DFT results

Within HSE, a (001) slab of Mg$_2$ZnO$_3$ (thickness ≈ 9 Å, indexed as {110} in the underlying cubic cell) is found to have a computed smallest direct gap of 2.751 eV.
Within GGA-PBE, Cd substituting for Ga in ScInGa2O6 [P-3m1] (1 in 6) is found to have a computed widest gap near the Fermi level of 1.921 eV and a computed gap between filled and empty levels of 0.069 eV.
Within GGA-PBEsol, α-diniobium carbide [Pnma] is found to have a density of states within about 0.4 eV of the Fermi level of 0.446 states/eV per atom.
A neutral native P interstitial in Ga$_5$Al$_2$PAs$_6$ [R3m] (42-atom simulation cell) was studied in GGA-PBE, where its largest shift of a host atom equals 0.819 Å.
Within rev-vdW-DF2, a freestanding sheet of CdCl2-type nickel(II) iodide [R$\bar{3}$m] (2 ML) (remark: not the ground state) is found to have a mean distance to the nearest neighbour of 2.722 Å, a height between the outermost atoms of 9.576 Å and a mean spacing of the layers of 6.547 Å.
Hf3Si3N8 [R-3m] was studied in GGA-PBE, where its lattice constant a equals 5.921 Å and its lattice constant c equals 15.19 Å.
A neutral vacant In site in ZnCdIn$_4$O$_8$ [F$\bar{4}$3m] (28-atom simulation cell) was studied in GGA-PBEsol, where its mean outward shift of the defect site's first shell of neighbours equals 0.204 Å and its largest shift of a host atom equals 0.261 Å.
Within PBE+D3(BJ), C-site B (site 4 of 5) in 15R-silicon carbide (substitution level 1/20) (remark: doubtful: it includes the strain energy of another functional's geometry) is found to have a substitution energy of 2.13 eV.
Within GGA-PBEsol, a (100)-oriented surface of silica [Pna2$_1$] (5.1 Å thick film) is found to have a mean distance to the nearest neighbour of 1.622 Å, a distance between the film's outermost nuclei of 2.504 Å and a shortest distance between two atoms of 1.604 Å.
Within r²SCAN, a (100)-oriented surface of Pb$_2$SSe [P4/nmm] (4.3 Å thick film) is found to have an electron affinity of 3.07 eV.
Within HSE06@PBE, a (010)-oriented surface of CdZnSe$_2$ [Pmc2$_1$] (21.6 Å thick film) is found to have an electron affinity of 4.22 eV.
Within r²SCAN, P-site As in BaMn$_2$P$_2$ [I4/mmm] (substitution level 1/10) is found to have a density of states within about 0.4 eV of the Fermi level of 0.563 states/eV per atom, a spin polarisation near the Fermi level of -24.09 %, a net spin moment of the cell of 17.88 μB and a largest spin moment on one atom of 1.871 μB.